First-principles data

Q: What does Boltzmann equation in r2SCAN, with Li's mass set to 107.9 give for Li2SnTe4Zn (I-42m, tetragonal) (temperature: 300, mass of: Li, mass: 107.9)?
A: The average lattice thermal conductivity at 300 K (BTE, r2SCAN) with the atomic mass of one element changed is 2.90 W/m-K, the maximum directional κ_L at 300 K from the r2SCAN phonon Boltzmann transport equation with one element's mass modified is 3.41 W/m-K, the lattice thermal conductivity along the least conductive direction at 300 K (BTE, r2SCAN, one element's atomic mass modified) is 1.88 W/m-K, the κ_lat anisotropy ratio (max/min) at 300 K from the r2SCAN phonon BTE with mass substitution on a single element is 1.82, the κ_lat (avg., isotopically pure, 300 K, r2SCAN-BTE, mass of one element modified) is 2.98 W/m-K and the average phonon linewidth-to-frequency ratio at 300 K from the r2SCAN Boltzmann transport equation with the mass of one element modified is 1.70 %.